Computed values

At the HISS level, N3≡Ga• + SH near the polar-face Si₃N₄/GaN interface (0.6 Å deep in GaN, interface 1, Ga-face (0001) GaN/Si₃N₄) (remark: one site in one model; the defect moves or rebonds away from this site; the site was built around H, so may be tight; a lower structure may be missing; the passivant also bonds to other atoms; a nearby site is lower; a lower state of another sort isn't counted; its depth differs with its charge; not checked against measurements) shows a SH binding energy (positive = bound), free-radical reference, Fermi level at the bottom of the GaN conduction band of 1.21 eV.
At the HISS level, N3≡Ga• + SH near the polar-face SiO₂/GaN interface (0.7 Å deep in GaN, interface 1, Ga-face (0001) GaN/SiO₂) (remark: one site in one model; the site was built around H, so may be tight; a lower structure may be missing; a nearby site is lower; a lower state of another sort isn't counted; its depth differs with its charge; not checked against measurements) shows a BE relative to a free SH radical (positive = bound), charge state +1 initial and final of 0.63 eV.